Computed values

r2SCAN meta-GGA gives a (10-11)-oriented surface of intermetallic W₇Cr₆ in No. 166 (12.4 Å thick) a density of states within about 0.2 eV of the Fermi energy of 0.938 states/eV per atom.
HSE06 hybrid DFT gives a (11-20)-oriented surface of TiMo₂RuN₄ (titanium molybdenum ruthenium nitride) in No. 164 (5.7 Å thick) a density of states within about 0.2 eV of the Fermi energy of 0.356 states/eV per atom.
BEEF-vdW predicts that the (100) surface of La2AgCu in Pmn21 (4.7 Å film) has a density of states within about 0.2 eV of the Fermi energy of 1.400 states/eV per atom.
optB88-vdW gives a slab cut parallel to the (110) plane of TiNiGe (titanium nickel germanide) (thickness: approx. 8 Å, indexing: ordered cell, substitution: Sn for outermost Ge) a density of states within about 0.2 eV of the Fermi energy of 0.623 states/eV per atom.
DFT-LDA predicts that a (110)-oriented surface of intermetallic MgZrPdAg in No. 216 (18.6 Å thick) has a density of states within about 0.2 eV of the Fermi energy of 0.695 states/eV per atom.
r2SCAN+SOC predicts that a (001)-oriented surface of HfAs (hafnium arsenide) in No. 63 (17.5 Å thick) has a density of states within about 0.2 eV of the Fermi energy of 0.333 states/eV per atom.
GGA-PBEsol gives the (100) surface of Mg4ZnIn5 in P-1 (10.1 Å film) a density of states within about 0.2 eV of the Fermi energy of 0.403 states/eV per atom.
v2-sregTM predicts that a slab cut parallel to the (001) plane of Sc₄TiSb₅ (scandium titanium antimonide) (film thickness ~14 Å, {100}-oriented with respect to the parent cubic axes, La in place of the outermost Sc) has a density of states within about 0.2 eV of the Fermi energy of 0.433 states/eV per atom.
DFT-LDA gives a (11-20)-oriented surface of U₂AsN₂ in No. 164 (3.8 Å thick) a density of states within about 0.2 eV of the Fermi energy of 2.546 states/eV per atom, a spin polarisation in the vicinity of the Fermi level of 88.61 % and a maximum spin magnetic moment on a single atom of 1.039 μ_B.
HSE12 gives a (11-20)-oriented surface of intermetallic CaYRh₄Sn₂ in No. 187 (8.9 Å thick) a density of states within about 0.2 eV of the Fermi energy of 0.372 states/eV per atom.
r2SCAN+SOC gives intermetallic Pt₅PdCu₄ in No. 123 (remark: doubtful) a density of states within about 0.2 eV of the Fermi energy of 0.987 states/eV per atom.
r2SCAN-L gives Mg3Ir2PdIn3 in P-62m a density of states within about 0.2 eV of the Fermi energy of 0.369 states/eV per atom.
MGGAC predicts that the (100) surface of Ir3Zn in Imm2 (6.8 Å film) has a density of states within about 0.2 eV of the Fermi energy of 1.060 states/eV per atom.
HSE06 hybrid DFT predicts that a slab cut parallel to the (101) plane of intermetallic Ti₃TaMn₂ (thickness: approx. 11 Å, indexing: ordered cell, substitution: Re for outermost Mn) has a density of states within about 0.2 eV of the Fermi energy of 0.559 states/eV per atom.
HSE06 hybrid DFT gives a (110)-oriented surface of intermetallic CaYPt₂ in No. 38 (10.0 Å thick) a density of states within about 0.2 eV of the Fermi energy of 0.397 states/eV per atom.
r2SCAN meta-GGA predicts that the (100) surface of Sc2Mn2CSi2 in I4/mmm (3.8 Å film) has a density of states within about 0.2 eV of the Fermi energy of 0.484 states/eV per atom, a spin polarisation in the vicinity of the Fermi level of 11.63 % and a maximum spin magnetic moment on a single atom of 3.880 μ_B.
GGA-PBEsol gives a (110)-oriented surface of intermetallic CoNi₂Sn₄ in No. 12 (3.8 Å thick) a density of states within about 0.2 eV of the Fermi energy of 0.988 states/eV per atom, a spin polarisation in the vicinity of the Fermi level of -53.15 % and a maximum spin magnetic moment on a single atom of 1.536 μ_B.
HSE06 hybrid DFT gives the (100) surface of Co2PdNi3 in C2/m (8.2 Å film) a density of states within about 0.2 eV of the Fermi energy of 0.228 states/eV per atom, a spin polarisation in the vicinity of the Fermi level of -16.56 % and a maximum spin magnetic moment on a single atom of 2.244 μ_B.
HISS predicts that a slab cut parallel to the (0001) plane of intermetallic Ir₂In₃ (~11 Å thick, outermost In replaced by Ga) has a density of states within about 0.2 eV of the Fermi energy of 0.365 states/eV per atom.
HISS gives BaMgAl₂Si (barium magnesium aluminum silicide) in No. 44 a density of states within about 0.2 eV of the Fermi energy of 0.198 states/eV per atom.
GGA-PBEsol predicts that a slab cut parallel to the (100) plane of BaRuIrAs₂ (barium ruthenium iridium arsenide) (~8 Å thick, outermost Ru replaced by Co) has a density of states within about 0.2 eV of the Fermi energy of 0.450 states/eV per atom, a spin polarisation in the vicinity of the Fermi level of -36.73 % and a maximum spin magnetic moment on a single atom of 0.670 μ_B.
DFT-LDA predicts that intermetallic Co₂Ni in No. 139 has a density of states within about 0.2 eV of the Fermi energy of 1.164 states/eV per atom, an average band velocity magnitude at E_F of 2.974 10⁵ m/s, a spin polarisation in the vicinity of the Fermi level of -71.20 % and a maximum spin magnetic moment on a single atom of 1.565 μ_B.
HSE12s predicts that intermetallic Pt₃Sn₄ in No. 12 has a density of states within about 0.2 eV of the Fermi energy of 0.256 states/eV per atom.
DFT-LDA predicts that Sr4ZnIn3 in P4/mmm has a density of states within about 0.2 eV of the Fermi energy of 0.659 states/eV per atom.